[r²SCAN+rVV10] hydroxylated α-Al2O3(0001) with a bridging OH density of 15.3 nm⁻², band of the O-H stretch of OH bonded to two Al (one mode per cell) at the reacting site before the step O-SiMe3* + Al2Me6 → O-Al2Me5* + SiMe4 (earlier: SiMe3(NMe2) binds at O-H and loses NMe2 as HNMe2), cell area 1.4 nm² (remark: not checked against measurements): IR band intensity per simulation cell (electric field along the surface normal) = 1.1 km/mol
[r²SCAN ΔSCF on r²SCAN+rVV10 geometries] bare β-Si3N4 (10-10) surface, Br atom (bonded to H, and to Si of the surface) of intact adsorbed HBr, surface coverage 0.76 nm⁻² (remark: not checked against measurements; at best metastable, as a reacted form is lower): ΔBE_initial(Br 3d5/2) vs. Br bonded to H in HBr(g) = 2.61 eV
[r²SCAN+rVV10 on rev-vdW-DF2 geometries] bare (-111) surface of the monoclinic polymorph of ZrO2, ordered monolayer of the carboxylic acid C8H8O2 (R-COOH → RCOO* + H*, R = benzyl, H* on a surface anion), molecular coverage 2.25 nm⁻², 1 per periodic cell (remark: this kind of calculation missed its lab check; such changes were mostly too negative): Φ_coated − Φ_uncoated (step in E_vac at zero band bending) = -1.11 eV
[DFT (r2SCAN)] zincblende boron monoarsenide, substitutional Y impurity at the B site, relaxed off-site Y configuration, +2 charge state (remark: rough, as its electronic state depends on the k-points; sensitive to a small gap between the defect's levels): Y–As bond-stretching force constant (closest As atom among the neighbours of Y and of its original site) = 13.8 eV/Å², spring constant for stretching between yttrium and each of the 2nd through 3rd closest arsenic atoms adjacent to it or to its initial position = 12.3 eV/Å², longitudinal force constant between Y and each of the 2 nearest B atoms neighboring it or its starting site = 2.8 eV/Å², longitudinal spring constant between yttrium and its 4th nearest arsenic atom among the neighbors of its relaxed and initial positions = 4.1 eV/Å²
[rev-vdW-DF2] a single F adatom on bare GaAs(110) (remark: the same calculation in r2SCAN+rVV10 missed its lab check on barriers): minimum activation energy for surface diffusion by hopping = 0.663 eV, E_d (hopping, second easiest direction) = 1.363 eV
[RPBE on r²SCAN geometries] wolfram (W) (Pm-3n), Be diffusion via vacancies, substituting for W, as a complex with a vacant W site (remark: the same calculation in r2SCAN missed its lab check on differences between solutes): activation energy for diffusion including vacancy formation, thermal equilibrium vacancies = 5.81 eV, activation energy for diffusion with a frozen-in vacancy concentration = 2.34 eV
[transition-state theory on rev-vdW-DF2//r²SCAN+rVV10] (100) germanium with a 2×1 dimer reconstruction and every dimer atom singly F-terminated, etch step (*Ge)2GeF2 + H2O(g) → (*Ge)GeF2(OH) + *GeH (H2O breaking the Ge-Ge back bond; once the site has reacted with 1 F2), 1.28 nm² surface cell (remark: r2SCAN+rVV10 missed its lab check on barriers): log₁₀[r(1 Torr, 25 °C)/s⁻¹] for reaction from the gas phase (r per free site) = -9.8, log₁₀[r(1 Torr, 250 °C)/s⁻¹] for reaction from the gas phase (r per free site) = -4.8, log₁₀[r(1 Torr, 600 °C)/s⁻¹] for reaction from the gas phase (r per free site) = -2.0, log10 of the rate constant in s⁻¹ for reaction from the adsorbed state at 25 °C = -9.4, log10 of the rate constant in s⁻¹ for reaction from the adsorbed state at 250 °C = 0.0, log10 of the rate constant in s⁻¹ for reaction from the adsorbed state at 600 °C = 4.9
[RPBE] 2H-WSe2 (P63/mmc), P on Se's site next to a vacancy of Se, 2H polytype, at the measured lattice, charge -1, C1 symmetry, local vibrational mode: the 2nd highest of 3: harmonic frequency = 342 cm⁻¹
[hybrid DFT (HSE06)] ordered Mg0.75Cd0.25Te (P-43m), substitutional Ta impurity at the Mg site, alloy with ordered site occupancies (remark: spin-orbit coupling matters here, and is left out; less sure for a partly filled d or f shell; the host's gap may be too narrow): double donor level (+2/+1) above E_v = 0.67 eV, double donor level (+2/+1) below E_c = 2.08 eV, donor level (+1/0) above E_v = 2.17 eV, donor ionization energy (+1/0) = 0.59 eV
[PBEsol on HSE06 geometries] zinc monoxide (ZnO), substitutional Pd impurity at the Zn site, charge 0, spin 1, about Cs symmetry, nucleus: O with 4 Zn at 1.98 to 2.00 Å, 3.06 Å from the atom with the most spin: isotropic ¹⁷O HFCC = -6.95 MHz, ¹⁷O anisotropic HFCC A_aniso (A∥ = A_iso + 2A_aniso) = -1.33 MHz, oxygen-17 quadrupole coupling constant (QCC) = 0.17 MHz, site spin magnetisation (Voronoi-cell integration) = 0.020 electrons
[harmonic transition-state theory on rev-vdW-DF2] the reaction Si2Cl6* → 2 SiCl3* on Si-terminated IrSi(011) (axes b < a < c) precovered with 3.8 PF3 per nm², 1.57 nm² cell (remark: this method missed its lab check on clean surfaces' barriers; only an estimate, as no saddle converged; may be too fast, as any rise to the separated fragments isn't counted): log₁₀ of the forward rate constant k_f (s⁻¹) at 200 °C = -11.5, log₁₀ of the forward rate constant k_f (s⁻¹) at 300 °C = -7.4, log₁₀ of the forward rate constant k_f (s⁻¹) at 400 °C = -4.5, log10 of the reactive sticking probability at 300 °C, assuming no blocking by the layer = -20.4
[DFT (r2SCAN)] Co at the coincidence boundary between Mo (110) and hexagonal wurtzite AlN (000-1) terminated by N, most stable site, solute coverage 1 atom per 0.84 nm², 6:5 coincidence cell, 19.5° rotation, AlN strained 1.4% and -0.6% (remark: an idealized interface, with no sites tried inside the AlN): shortest Co-N distance from the solute = 2.54 Å, shortest Co-Mo distance from the solute = 2.57 Å, shortest Co-Al distance from the solute = 2.75 Å, Bader charge of the Co solute = -0.05 e, Hirshfeld magnetic moment of the Co solute = 1.82 Bohr magnetons, V_Vor(Co solute) = 14.8 Å^3